Calculated properties

DFT (r2SCAN) run on InZnCsP2 in C2/m, #12 finished: heat of formation = -0.46 eV atom⁻¹
DFT-PBEsol run on Mg2SbAsTe4Br2 in Cm, #8 finished: heat of formation = -0.62 eV atom⁻¹
DFT (r2SCAN) run on Ga4V2Zr in I4/mmm, #139 finished: heat of formation = -0.47 eV atom⁻¹
rSCAN run on CsPbIBr2 in Cmc21 (remark: doubtful: it includes the strain energy of another functional's geometry) finished: heat of formation = -1.48 eV atom⁻¹
SevenNet-0 (machine-learned potential) run on Ga4SrO7 in C2/c, #15 finished: heat of formation = -2.13 eV atom⁻¹
DFT-PBEsol run on Ag3Au7 in C2/m, #12 finished: heat of formation = -0.05 eV atom⁻¹
hybrid DFT (HSE06) run on Ti2CAs in P63/mmc finished: heat of formation = -1.04 eV atom⁻¹
PET-OMat-S (machine-learned potential) run on MnNi4Ge in C2/m finished: heat of formation = -0.19 eV atom⁻¹
AM05 run on Ag3MnSe4 in I-42m, #121 (remark: doubtful: it includes the strain energy of another functional's geometry) finished: heat of formation = 0.00 eV atom⁻¹
SevenNet-0 (machine-learned potential) run on orthorhombic perovskite ZrPbO3 in Pbam, #55 finished: heat of formation = -2.47 eV atom⁻¹
hybrid DFT (HSE06) run on AlNiPdHf in P-6m2, #187 (remark: doubtful: it includes the strain energy of another functional's geometry) finished: heat of formation = -0.79 eV atom⁻¹
MACE-MPA-0 (machine-learned potential) run on BiSc5Sb3Te in Cm, #8 finished: heat of formation = -0.95 eV atom⁻¹